DFT results

r2SCAN+rVV10 run on α-Sb₂Te₃, Cl_Te, at the 3a Wyckoff position with 6 Sb nearest neighbours, average distance 3.17 Å finished: Bader charge of the Cl atom (defect charge +1) = -0.68 e
r2SCAN+rVV10 run on 2H-MoTe₂, Clᵢ finished: Bader charge of the Cl atom (defect charge +1) = -0.55 e, Bader charge of the Cl atom (defect charge -1) = -0.67 e
HSE run on Cl substituting for C in a Ti₃AlC(001)/monoclinic HfO₂(001)/Ti₃AlC(001) stack, within the electrode, d = 0.8 Å from interface 1, site with 6 Ti bonds, 7.5×10¹³ cm^-2 (remark: one site in one model; the defect moves or rebonds away from this site; run without spin) finished: Bader charge of the Cl atom = -1.23 e
r²SCAN run on beta-Ga2O3 (space group C2/m), Cl on O's site, on the 4i site with 3 Ga neighbours at a mean 1.91 Å finished: Bader charge of the Cl atom (defect charge +1) = -0.64 e
r²SCAN run on c-BAs, Clᵢ (remark: this charge state isn't settled) finished: Bader charge of the Cl atom (defect charge 0) = -0.73 e
r2SCAN+rVV10 run on cubic AlSb, Clᵢ finished: Bader charge of the Cl atom (defect charge +1) = -0.83 e, Bader charge of the Cl atom (defect charge -1) = -1.02 e
r²SCAN run on periclase (MgO), Clᵢ finished: Bader charge of the Cl atom (defect charge -1) = -0.96 e
r²SCAN run on 3C-SiC, Clᵢ finished: Bader charge of the Cl atom (defect charge +1) = -0.69 e, Bader charge of the Cl atom (defect charge 0) = -0.65 e
HSE run on substrate-free 1L-GaS with one adsorbed Cl atom (remark: such sites, shapes and spins missed their lab check) finished: Bader charge of the Cl atom (charge 0) = -0.59 e, net spin moment (charge -1) = 0.0 μB, distance from the Cl atom to its nearest neighbour, Ga (charge -1) = 2.19 Å, height of the Cl atom above the sheet's outer atomic plane (charge -1) = 2.75 Å, Bader charge of the Cl atom (charge -1) = -0.63 e
r²SCAN run on ZrO₂ (space group Pca2₁), Clᵢ (remark: this charge state isn't settled) finished: Bader charge of the Cl atom (defect charge -3) = -0.70 e
r²SCAN run on rhombohedral BaTiO3 (space group R3m), Cl on O's site finished: Bader charge of the Cl atom (defect charge +1) = -0.72 e
r²SCAN run on zinc blende GaAs (space group F-43m), Cl_As finished: Bader charge of the Cl atom (defect charge +2) = -0.66 e, Bader charge of the Cl atom (defect charge 0) = -0.69 e
r2SCAN+rVV10 run on α-SnO, Clᵢ finished: Bader charge of the Cl atom (defect charge +1) = -0.68 e
r²SCAN run on rutile SnO₂, Cl_O finished: Bader charge of the Cl atom (defect charge +1) = -0.60 e
LAK run on Cl_N in a stack of (010)-oriented m-ZrO₂ between (001)-oriented TiN electrodes with an O excess of 5.5 nm⁻², electrode surface layer at interface 1, local coordination 5×Ti, areal concentration 9.2×10¹³ cm⁻² (remark: one site in one model) finished: Bader charge of the Cl atom = -0.77 e
r²SCAN run on zinc blende ZnSe (space group F-43m), Clᵢ finished: Bader charge of the Cl atom (defect charge +1) = -0.47 e, Bader charge of the Cl atom (defect charge -1) = -0.70 e
r²SCAN run on CuAu-ordered Ga₀.₅Al₀.₅As (space group P-4m2), Clᵢ, chemically ordered alloy finished: Bader charge of the Cl atom (defect charge +1) = -0.72 e, Bader charge of the Cl atom (defect charge -1) = -0.96 e
r2SCAN+rVV10 run on alpha-GeTe, Cl_Te finished: Bader charge of the Cl atom (defect charge +1) = -0.62 e
r2SCAN+rVV10 run on gamma-InSe, Clᵢ finished: Bader charge of the Cl atom (defect charge +1) = -0.73 e, Bader charge of the Cl atom (defect charge -1) = -0.80 e
r2SCAN+rVV10 run on zinc blende ZnTe, Clᵢ finished: Bader charge of the Cl atom (defect charge +1) = -0.57 e, Bader charge of the Cl atom (defect charge -1) = -0.75 e